## C11H12F6 [P-1]
r2SCAN+rVV10 results
electron DOS mass mde: 12 m_e
Nc at 300 K: 1.1e+21 cm^-3
energy offset of the second conduction band from the first: 0.05 eV
mh*: 16 m_e
hole density-of-states effective mass: 9.5 m_e
valence-band effective DOS at 300 K: 7.4e+20 cm^-3

## rhombohedral potassium niobate
r2SCAN meta-GGA results
electron DOS mass mde: 2.4 m_e
Nc at 300 K: 9.3e+19 cm^-3
energy offset of the second conduction band from the first: 0.00 eV
mh*: 2.0 m_e
hole density-of-states effective mass: 5.5 m_e
valence-band effective DOS at 300 K: 3.3e+20 cm^-3

## Br6CeFe [No. 162]
r2SCAN+U+rVV10 results
electron DOS mass mde: 20 m_e
Nc at 300 K: 2.2e+21 cm^-3
splitting between the lowest CB and the next like-spin CB: 0.04 eV
mh*: 11 m_e
hole density-of-states effective mass: 11 m_e
valence-band effective DOS at 300 K: 9.1e+20 cm^-3

## YbRhF6 [Fm-3m]
r2SCAN meta-GGA results
electron DOS mass mde: 22 m_e
Nc at 300 K: 2.7e+21 cm^-3
splitting between the lowest CB and the next like-spin CB: 2.19 eV
separation between Ec↑ and Ec↓: 2.22 eV
mh*: 10 m_e
hole density-of-states effective mass: 21 m_e

## Ba2BiS5Sc [No. 36]
r2SCAN+rVV10 results
electron DOS mass mde: 2.4 m_e
Nc at 300 K: 9.5e+19 cm^-3
energy offset of the second conduction band from the first: 0.18 eV
mh*: 0.74 m_e
hole density-of-states effective mass: 1.6 m_e
valence-band effective DOS at 300 K: 5e+19 cm^-3

## O5Sc2Se [No. 14]
r2SCAN meta-GGA results
electron DOS mass mde: 2.6 m_e
Nc at 300 K: 1e+20 cm^-3
energy offset of the second conduction band from the first: 0.14 eV
mh*: 6.4 m_e
hole density-of-states effective mass: 5.3 m_e
valence-band effective DOS at 300 K: 3.1e+20 cm^-3

## C24H24Cl6Cu2N4O8 [No. 2]
r2SCAN+rVV10 results
electron DOS mass mde: 14 m_e
Nc at 300 K: 1.3e+21 cm^-3
splitting between the lowest CB and the next like-spin CB: 0.54 eV
hole density-of-states effective mass: 19 m_e
valence-band effective DOS at 300 K: 2.1e+21 cm^-3
VB1–VB2 splitting in the spin channel of the VBM: 0.47 eV

## O11Ti4Y2 [No. 15]
r2SCAN meta-GGA results
electron DOS mass mde: 10 m_e
Nc at 300 K: 8.2e+20 cm^-3
energy offset of the second conduction band from the first: 0.00 eV
mh*: 5.5 m_e
hole density-of-states effective mass: 8.6 m_e
valence-band effective DOS at 300 K: 6.3e+20 cm^-3

## ordered Ba0.5Sr0.5F2 [No. 166]
r2SCAN meta-GGA results
electron DOS mass mde: 0.52 m_e
Nc at 300 K: 9.3e+18 cm^-3
energy offset of the second conduction band from the first: 2.09 eV
mh*: 18 m_e
hole density-of-states effective mass: 34 m_e
valence-band effective DOS at 300 K: 5e+21 cm^-3

## C24H12I4N2 [No. 2]
r2SCAN+rVV10 results
electron DOS mass mde: 5.0 m_e
Nc at 300 K: 2.8e+20 cm^-3
energy offset of the second conduction band from the first: 0.58 eV
mh*: 1.8 m_e
hole density-of-states effective mass: 4.0 m_e
valence-band effective DOS at 300 K: 2e+20 cm^-3

## LaMnO6SbSr [No. 7]
r2SCAN+U results
electron DOS mass mde: 0.53 m_e
Nc at 300 K: 9.7e+18 cm^-3
splitting between the lowest CB and the next like-spin CB: 0.95 eV
mh*: 4.6 m_e
hole density-of-states effective mass: 5.2 m_e
valence-band effective DOS at 300 K: 2.9e+20 cm^-3

## HgPuRbSe3 [No. 63]
r2SCAN+rVV10 results
electron DOS mass mde: 5.2 m_e
Nc at 300 K: 3e+20 cm^-3
splitting between the lowest CB and the next like-spin CB: 0.03 eV
separation between Ec↑ and Ec↓: 0.14 eV
mh*: 1.1 m_e
hole density-of-states effective mass: 0.79 m_e

## C10H6N8 [No. 14]
r2SCAN+rVV10 results
electron DOS mass mde: 3.0 m_e
Nc at 300 K: 1.3e+20 cm^-3
energy offset of the second conduction band from the first: 0.00 eV
mh*: 7.1 m_e
hole density-of-states effective mass: 10 m_e
valence-band effective DOS at 300 K: 8.1e+20 cm^-3

## Br6LiMoNa [No. 163]
r2SCAN+U+rVV10 results
electron DOS mass mde: 0.51 m_e
Nc at 300 K: 9.2e+18 cm^-3
splitting between the lowest CB and the next like-spin CB: 0.14 eV
separation between Ec↑ and Ec↓: 1.89 eV
mh*: 1.8 m_e
hole density-of-states effective mass: 2.3 m_e

## Ag2CuF6Rh [No. 14]
r2SCAN meta-GGA results
electron DOS mass mde: 0.49 m_e
Nc at 300 K: 8.7e+18 cm^-3
energy offset of the second conduction band from the first: 0.25 eV
mh*: 2.7 m_e
hole density-of-states effective mass: 11 m_e
valence-band effective DOS at 300 K: 9.6e+20 cm^-3

## O9P3RbZn [No. 155]
r2SCAN meta-GGA results
electron DOS mass mde: 0.53 m_e
Nc at 300 K: 9.6e+18 cm^-3
energy offset of the second conduction band from the first: 2.45 eV
mh*: 6.6 m_e
hole density-of-states effective mass: 12 m_e
valence-band effective DOS at 300 K: 1.1e+21 cm^-3

## BiBr6KMg [No. 149]
r2SCAN+rVV10 results
electron DOS mass mde: 2.2 m_e
Nc at 300 K: 8.1e+19 cm^-3
energy offset of the second conduction band from the first: 0.18 eV
mh*: 6.8 m_e
hole density-of-states effective mass: 11 m_e
valence-band effective DOS at 300 K: 9.6e+20 cm^-3

## LaMg2N4Nb [No. 31]
r2SCAN meta-GGA results
electron DOS mass mde: 0.74 m_e
Nc at 300 K: 1.6e+19 cm^-3
energy offset of the second conduction band from the first: 0.24 eV
mh*: 2.0 m_e
hole density-of-states effective mass: 3.5 m_e
valence-band effective DOS at 300 K: 1.6e+20 cm^-3

## K3O6SbSr2 [No. 12]
r2SCAN meta-GGA results
electron DOS mass mde: 0.44 m_e
Nc at 300 K: 7.2e+18 cm^-3
energy offset of the second conduction band from the first: 2.75 eV
mh*: 4.7 m_e
hole density-of-states effective mass: 16 m_e
valence-band effective DOS at 300 K: 1.6e+21 cm^-3

## 2H-silver cobalt oxide [No. 194]
r2SCAN+U results
electron DOS mass mde: 2.3 m_e
Nc at 300 K: 9e+19 cm^-3
energy offset of the second conduction band from the first: 0.72 eV
mh*: 3.5 m_e
hole density-of-states effective mass: 17 m_e
valence-band effective DOS at 300 K: 1.8e+21 cm^-3

## Ga5P3Te2S [Pmm2]
r2SCAN meta-GGA results
electron DOS mass mde: 0.21 m_e
Nc at 300 K: 2.5e+18 cm^-3
energy offset of the second conduction band from the first: 0.93 eV
mh*: 0.52 m_e
hole density-of-states effective mass: 1.2 m_e
valence-band effective DOS at 300 K: 3.3e+19 cm^-3

## CaMo2O(PO4)2 [Pnma]
r2SCAN+U results
electron DOS mass mde: 3.6 m_e
Nc at 300 K: 1.7e+20 cm^-3
splitting between the lowest CB and the next like-spin CB: 0.35 eV
mh*: 3.5 m_e
hole density-of-states effective mass: 4.7 m_e
valence-band effective DOS at 300 K: 2.6e+20 cm^-3

## KLaPo2 [R-3m]
r2SCAN+rVV10 results
electron DOS mass mde: 1.5 m_e
Nc at 300 K: 4.4e+19 cm^-3
energy offset of the second conduction band from the first: 0.79 eV
mh*: 0.68 m_e
hole density-of-states effective mass: 1.2 m_e
valence-band effective DOS at 300 K: 3.3e+19 cm^-3

## C10H24AlN3 [P-1]
r2SCAN+rVV10 results
electron DOS mass mde: 2.5 m_e
Nc at 300 K: 1e+20 cm^-3
energy offset of the second conduction band from the first: 0.51 eV
mh*: 11 m_e
hole density-of-states effective mass: 7.0 m_e
valence-band effective DOS at 300 K: 4.6e+20 cm^-3